crystal  symmetry  theory  lowest optical phonon at the zone centre (negative if imaginary) [cm⁻¹]
intermetallic Ag2Zn  Fmmm  r²SCAN  95.50
MgInAlTe4  I-4  r²SCAN  54.13